optB86b-vdW run on ruthenium metal in R-3m, (0001) slab, 4.3 Å film finished: surface energy = 2.89 J/m²
r²SCAN run on Mn2Fe3Ni7 in F222, Pt substituting for Ni (site 3 of 5), 14.3% Pt finished: lattice constant a = 5.057 Å, lattice constant b = 7.422 Å, lattice constant c = 15.26 Å, mean distance from the doped site to its 12 nearest neighbours = 2.590 Å, change in volume per atom = 4.379 %
r²SCAN run on Zr3Ni2Si4 in C2/m, Hf-for-Zr substitution (13-fold site), 1 in 9 finished: density of states within about 0.4 eV of the Fermi level = 0.376 states/eV per atom
GGA-PBEsol run on Zr4Fe2Pt2SbAs3 in C2 finished: hole mass (harmonic mean over directions) = 1.123 m_e, energy of mixing from Zr2FePtSb2 and Zr2FePtAs2 in the I-42d structure = 16.25 meV/atom
r²SCAN run on Mg5La2Sc in I4/mmm, (100) slab, 12.5 Å film finished: mean distance to the nearest neighbour = 3.116 Å, shortest distance between two atoms = 2.953 Å
DD-r2SCANH run on Ag2CO3 in P21/m, Be substituting for C, 1 in 6 finished: computed widest gap near the Fermi level = 1.575 eV, computed gap between filled and empty levels = 0.676 eV [experiment: undoped Ag2CO3 (monoclinic, P21/m): band gap = 2.5 eV]
HSE run on NiBiSe, (001) slab, about 9 Å thick, with In for the outermost Bi finished: computed band gap = 0.00 eV
HSE run on FeBi2 in I4/mcm, (101) slab, 10.9 Å film (remark: doubtful: the result may have an error that comes from the set-up or the analysis) finished: largest spin moment on one atom = 3.098 μB